YBCO (Ba2YCu3O7) by r²SCAN => net magnetic moment 0.00 μB/atom
IrGe4 (space group P3121) by r²SCAN => net magnetic moment 0.00 μB/atom
rhombohedral LiErTe2 (space group R-3m, #166) by r2SCAN+rVV10 (remark: 4f moments left out) => net magnetic moment 0.00 μB/atom
tetragonal Hf2NbTe2 (space group I4/mmm, #139) by GGA-PBE => net magnetic moment 0.00 μB/atom
trigonal Bi2ZnO6 (space group P-31m, #162) by r2SCAN+rVV10 => net magnetic moment 0.00 μB/atom
rhombohedral Ce2Ru9Zn8 (space group R-3m, #166) by r²SCAN => net magnetic moment 0.32 μB/atom
monoclinic NaGe2Cl5 (space group C2, #5) by rev-vdW-DF2 => net magnetic moment 0.00 μB/atom
monoclinic Fe2SeS3 (space group P2_1, #4) by r²SCAN => net magnetic moment 0.00 μB/atom